Zn5Se3Cl4 [#12]
functional: a calculation of effective masses (r²SCAN on HSE06's structure, without spin-orbit coupling)
energy separation between the CBM and the opposite-spin conduction band edge: 0.00 eV
vertical energy gap from the conduction band edge to the next band up: 0.45 eV
smallest separation ΔE_min to the next band for near-edge hole states: 0.09 eV
smallest principal effective mass of holes: 0.27 m₀
energy separation between the VBM and the opposite-spin valence band edge: 0.00 eV
separation ΔE between the top valence band and the next lower band at the hole band edge: 0.13 eV